Calculated properties

When an ordered monolayer of the phosphonic acid C6H6F9O3P (R-PO(OH)2 → RPO3H* + H*, R = 1H,1H,2H,2H-perfluorohexyl, H* on a surface anion) on bare monoclinic HfO2(001) (2.53 molecules per nm², 2 per cell) is calculated with rev-vdW-DF2 (remark: not checked against measurements; the surface may rebuild to a lower form; protons moved, so the layer isn't quite the equation's product; includes a rearrangement of the surface), the reaction energy per molecule (from the uncoated surface and the gas, negative if favourable) is -4.23 eV and the reaction energy per area (from the uncoated surface and the gas, negative if favourable) is -10.7 eV/nm².
When interstitial titanium in N6 Ta5 (space group P63/mcm) is calculated with r2SCAN (remark: not checked against measurements; the ideal crystal is unstable in this method), the solution energy (against bulk Ti) is -0.23 eV.
When the reaction C2H2(g) → C2H2* (addition to dangling bonds; one C atom bonds to the bare site) at a bare C atom on otherwise H-saturated diamond(001)-2×1 slab (H on an adjacent C, 1.01 nm² surface cell) is calculated with transition-state theory on r2SCAN+rVV10 (remark: this method missed its lab check on barriers), the log10 of the rate of crossing the barrier in s⁻¹ (from the gas at 1 Torr, per free site, 700 °C) is 3.3, the log10 of the rate of crossing the barrier in s⁻¹ (from the gas at 1 Torr, per free site, 900 °C) is 3.4 and the log10 of the rate of crossing the barrier in s⁻¹ (from the gas at 1 Torr, per free site, 1100 °C) is 3.5.
When an O atom (bonded to 1 Ga and 2 Zn; 3.26 Å from the defect) at an O vacancy (charge 0; the missing O was bonded to 4 Zn; nearest metals Zn at 1.6 Å, Zn at 1.8 Å, Zn at 1.8 Å, Zn at 2.9 Å and Zn at 3.1 Å) in amorphous indium gallium zinc oxide with an atomic ratio of In:Ga:Zn = 1:3:6 is calculated with r2SCAN (remark: such values missed their lab check; a learned potential made the glass), the quadrupole coupling C_Q of ¹⁷O is 2.83 MHz and the field-gradient asymmetry η is 0.48.
We ran r2SCAN on an O atom (bonded to 2 In and 1 Zn; 3.34 Å from the defect) at an O vacancy holding one H (charge -1; as H on metal; the missing O was bonded to 4 In; nearest metals In at 1.7 Å, In at 2.4 Å, In at 2.5 Å, In at 2.5 Å and Zn at 2.8 Å) in amorphous In-Zn oxide (In:Zn = 2:1) (remark: not checked against measurements; a learned potential made the glass; it may ionize in a larger cell; metals trap two of the electrons, and in HSE06 such forms are almost never as stable as charge +1; includes a lasting rearrangement of the glass; without the cell's charged background, about 0.2 eV higher per unit of positive charge; with the core hole its sign may differ) and found that its initial-state O 1s binding-energy shift (relative to its element's mean in the defect-free film) is -0.52 eV and its initial-state O 1s binding-energy shift (relative to the same atom without the defect) is -0.34 eV.
We ran HSE06 on F on N's site next to Mg on Ga's site in wurtzite GaN (space group P63mc) (charge 0, spin 1/2, about C1 symmetry, nucleus: N with 4 Ga at 1.94 to 1.96 Å, 1.96 Å from the atom with the most spin) (remark: this charge is never the stable one) and found that its principal ¹⁴N hyperfine value (smallest in size) is 23.5 MHz, its principal ¹⁴N hyperfine value (middle in size) is 23.6 MHz, its principal ¹⁴N hyperfine value (largest in size) is 32.1 MHz and its core-polarization part of the isotropic ¹⁴N hyperfine coupling is -2.37 MHz.
We ran RPBE//rev-vdW-DF2 on the reaction SiCl2I2* → SiClI2* + Cl* on Si/Ti-terminated Ti5Si3(0001) (remark: the program warned about an electronic state; it probably has a faster way to split; only an estimate, as no saddle converged; a reactant or product has no intact minimum) and found that its energy of the transition state relative to the gas-phase reactant is -1.27 eV.
When gaseous Y(NH2)(OEt)2⁻ (doublet, anion of: amidodiethoxoyttrium) is calculated with ωB97X-D3(BJ), the Y-N distance is 2.198 Å, the Y-O distance (center to ligand) is 2.067 Å, the N-Y-O angle is 108 degrees and the O-Y-O angle is 113 degrees.